Calculated properties

formula  symmetry  system  theory  remark  [001] migration barrier ΔE$_{mig}$ without zero-point vibrational energy (ZPVE) [eV]  E$_{m}$ along [001] (incl. r2SCAN ZPE) [eV]
hexagonal ruthenium metal  P6$_{3}$/mmc  interstitial H (H$_{\mathrm{i}}$) diffusion  r2SCAN+rVV10 on rescaled r2SCAN geometries  the same calculation in r2SCAN missed its lab check on activation energies  0.52  0.57